formula & space group & method & real permittivity ε′ at 633 nm & Im(ε) at 633 nm \\
\hline
HfZr$_{2}$In & P4/mmm, tetragonal & DFT (r2SCAN) & -4.4 & 22 \\
Sc$_{2}$Ru$_{3}$Al$_{2}$ & C2/m, monoclinic & DFT (r2SCAN) & 5.7 & 26 \\
Mg$_{2}$Rh$_{3}$Sb & P$\bar{3}$m1, trigonal & DFT (r2SCAN) & 2.6 & 18 \\
L12 YbAl$_{3}$ & - & DFT (r2SCAN) & 8.0 & 33 \\
Ba$_{6}$Ni$_{25}$S$_{27}$ & Pm$\bar{3}$m, cubic & DFT (r2SCAN) & 0.42 & 8.9 \\
PrNi$_{2}$Sn$_{2}$ & I4/mmm, tetragonal & DFT (r2SCAN) & 4.7 & 8.8 \\
Mg2Ir3Sn & R-3m & DFT (r2SCAN) & -4.7 & 25 \\
TaRhGe & P$\bar{6}$m2, hexagonal & DFT (r2SCAN) & 8.8 & 28 \\
SrCa2Ge4 & Immm & DFT (r2SCAN) & 8.5 & 8.5 \\
In$_{3}$Ga & Fm$\bar{3}$m, cubic & DFT (r2SCAN) & -48 & 13 \\
Sr$_{2}$Rh$_{5}$Bi$_{4}$ & Fmmm, orthorhombic & DFT (r2SCAN) & 0.53 & 15 \\
LaYMgZn & P4mm, tetragonal & DFT (r2SCAN) & -6.6 & 20 \\
AcPtAl4Si2 & P4/mmm & DFT (r2SCAN) & 9.9 & 25 \\
SrLa$_{5}$Al$_{3}$ & P6$_{3}$/mcm, hexagonal & DFT (r2SCAN) & -7.8 & 23 \\
SrAu$_{8}$Bi$_{3}$ & R3m, rhombohedral & DFT (r2SCAN) & -4.0 & 29 \\
Mg$_{3}$Zr$_{2}$In$_{3}$ & Pmmm, orthorhombic & DFT (r2SCAN) & 3.9 & 22 \\
Ta$_{3}$Fe & P4/mmm, tetragonal & DFT (r2SCAN) & -5.1 & 22 \\
TiCuGe & Pnma, orthorhombic & DFT (r2SCAN) & 4.0 & 19 \\
LaPd$_{4}$Cu & P$\bar{6}$m2, hexagonal & DFT (r2SCAN) & -1.3 & 26 \\
ErPt$_{2}$Si$_{2}$ & I4/mmm, tetragonal & DFT (r2SCAN) & -3.5 & 12 \\
TaPt$_{12}$Al$_{3}$ & P4/mmm, tetragonal & DFT (r2SCAN) & 13 & 38 \\
NbRuB & Pmma & DFT (r2SCAN) & 15 & 34 \\
Ca$_{7}$Sn$_{3}$N$_{2}$ & Cmmm, orthorhombic & DFT (r2SCAN) & 11 & 10 \\
HfTiAg$_{4}$ & P4/mmm, tetragonal & DFT (r2SCAN) & 0.22 & 20 \\
Ba$_{4}$Au$_{3}$Bi & I4/mmm, tetragonal & DFT (r2SCAN) & -1.2 & 15 \\
NiAgAu2 & P4/mmm & DFT (r2SCAN) & -10 & 17 \\
LaMgAgAu & F$\bar{4}$3m, cubic & DFT (r2SCAN) & -9.0 & 9.2 \\
Y$_{2}$Rh$_{6}$B & Fm$\bar{3}$m, cubic & DFT (r2SCAN) & 0.40 & 9.7 \\
BaYGa$_{2}$ & P4/mmm, tetragonal & DFT (r2SCAN) & -2.5 & 25 \\
Ni$_{2}$BiAs & Pbcm, orthorhombic & DFT (r2SCAN) & -9.7 & 16 \\
Mg14AgSn & P4/mmm & DFT (r2SCAN) & -29 & 13 \\
MgInAl & C2/m & DFT (r2SCAN) & -39 & 19 \\